Simulation summary

Crystal & Symmetry & Theory & Constant-volume specific heat capacity at 298 K [J g⁻¹ K⁻¹] \\
\hline
2H-AuAlO$_2$ & - & r2SCAN & 0.287 \\
Ag4HgGe2S7 & Cc & r2SCAN & 0.321 \\
FePdPt$_2$O$_6$ & #65 & r2SCAN+U & 0.280 \\
BaIn$_2$P$_2$ & #11 & r2SCAN+rVV10 & 0.273 \\
SrMn2P2 & I4/mmm & r2SCAN & 0.442 \\
BaSc$_2$(P$_2$O$_7$)$_2$ & #2 & r2SCAN & 0.587 \\
olivine Li$_2$ZnCl$_4$ & - & r2SCAN & 0.734 \\
HfP2O6F2 & P-3m1 & r2SCAN+rVV10 & 0.484 \\
NiTi4(PO4)6 & R-3 & r2SCAN+U & 0.682 \\
LaAgGeTe$_3$ & #11 & r2SCAN+rVV10 & 0.209 \\
alpha-MnMoO4-type CrVO$_4$ & - & r2SCAN+U & 0.634 \\
Ba$_4$Bi$_2$O & #107 & r2SCAN+rVV10 & 0.173 \\